## SnScTlS3 in P3m1
r2SCAN results
net magnetic moment μ: 0.0 Bohr magnetons per atom

## CuRbS in P63/mmc
r2SCAN results
net magnetic moment μ: 0.0 Bohr magnetons per atom

## MnTl2O3 in P21/m
r²SCAN+U results
net magnetic moment μ: 0.0 Bohr magnetons per atom

## PbPtCa in P4/nmm
r2SCAN results
net magnetic moment μ: 0.0 Bohr magnetons per atom

## Sc2WNi2C5 in I4/mmm
r2SCAN results
net magnetic moment μ: 0.0 Bohr magnetons per atom

## Co4Ta4Si7 in I4/mmm
r2SCAN results
net magnetic moment μ: 0.0 Bohr magnetons per atom

## YCo3 in Cmcm
r2SCAN results
net magnetic moment μ: 1.1 Bohr magnetons per atom
lab value: YCo3 (R-3m): saturation moment per atom = 0.38 μB (crystalline, average Co moment)

## Ir3CeB2 in P6/mmm
PBE results
net magnetic moment μ: 0.1 Bohr magnetons per atom

## MoO(OH) in Cmc21
r²SCAN+U results
net magnetic moment μ: 0.0 Bohr magnetons per atom

## PtCs2As2 in Cmcm
r2SCAN results
net magnetic moment μ: 0.0 Bohr magnetons per atom

## Bi3YO4S2 in Cm
rev-vdW-DF2 results
net magnetic moment μ: 0.0 Bohr magnetons per atom

## Th3CuSb6 in P4/nmm
r2SCAN results
net magnetic moment μ: 0.0 Bohr magnetons per atom

## BaCo2O4 in P21/m
r²SCAN+U results
net magnetic moment μ: 0.0 Bohr magnetons per atom

## InRu2U in Pa-3
PBE results
net magnetic moment μ: 0.2 Bohr magnetons per atom

## Ga2NiLa in Cmmm
r²SCAN+rVV10 results
net magnetic moment μ: 0.0 Bohr magnetons per atom

## Ag4I3Br in I4/mmm
r²SCAN+rVV10 results
net magnetic moment μ: 0.0 Bohr magnetons per atom

## BiAs2Te3I3 in P31m
r2SCAN results
net magnetic moment μ: 0.0 Bohr magnetons per atom

## Th2SbTe in R-3m
r2SCAN results
net magnetic moment μ: 0.0 Bohr magnetons per atom

## Cu2CsSe2 in I4/m
r2SCAN results
net magnetic moment μ: 0.0 Bohr magnetons per atom

## Mn5Ga2O8 in I-4
r²SCAN+U results
net magnetic moment μ: 0.0 Bohr magnetons per atom

## cesium trichlorostannate in P63mc
PBE results
net magnetic moment μ: 0.0 Bohr magnetons per atom

## TiNaF4 in Cmmm
r2SCAN results
remark: the magnetic order is undecided
net magnetic moment μ: 0.2 Bohr magnetons per atom

## Pt2ThLu in Pmn21
r2SCAN results
net magnetic moment μ: 0.0 Bohr magnetons per atom

## PtNaKTe2 in C2/m
r²SCAN+rVV10 results
net magnetic moment μ: 0.0 Bohr magnetons per atom